First-principles data

## 4H-SiC(0001), with one H on each top Si atom, after adsorbing 24.4 O per nm², reaction 1/2 O2(g) → O(surface), 0.98 nm² cell
rev-vdW-DF2//r2SCAN+rVV10 results
remark: r2SCAN+rVV10 missed its lab check on metals; a rebuilt layer, which a real surface needn't reach; on the hexagonally stacked one of this polytype's two terraces
mean differential reaction energy over the range from zero to this coverage: -3.58 eV
interval-averaged reaction energy (coverage from 12.2/nm² to the current coverage): -2.92 eV

## Ti-Be compound TiBe12 (space group I4/mmm, no. 139), r2SCAN-relaxed structure
hybrid DFT (HSE06) results
⟨vF⟩: 7.62 ×10⁵ m/s

## gas-phase reaction InCl2(NC4H8) → InCl2 + NC4H8, NC4H8: pyrrolidino
r2SCAN-D4//PBE0-D3(BJ) results
remark: not checked against measurements
bond dissociation enthalpy at 298 K: 194.4 kJ mol⁻¹

## SiBrI(ads) on hex. MoSi2(10-11) (Si-term.)
RPBE//rev-vdW-DF2 results
remark: the same calculation in rev-vdW-DF2 missed its lab check; the surface itself rearranges; some starts fell apart, so it may be short-lived
E_form using HBr, SiH4, HI and H2 gases as references: -1.70 eV